Calculated properties

Task: estimate the HSE06 hybrid DFT result for HgSiO<sub>2</sub> in Fd-3m.
Answer: calculated smallest direct gap 2.22 eV

Task: estimate the HSE06 hybrid DFT result for CsHgOF in C2/m.
Answer: calculated smallest direct gap 3.90 eV, density ρ 5.27 g/cm3 and E<sub>hull</sub> (compound itself excluded from the hull) 48 meV/atom